Computed values

When a neutral Ge vacancy (site 2 of 2) in Ge3SiO8 [P2/m] (48-atom cell, from the pure elements) is calculated with PBE, the formation energy is 10.93 eV.

When Zr substituting for La (site 3 of 3) in La3ScO6 [R3] (1 in 9) is calculated with PBEsol, the cell parameter a is 5.887 Å, the lattice constant c is 16.89 Å, the mean distance between the dopant and its 6 nearest neighbours is 2.189 Å and the change in average atomic volume is -1.550 %.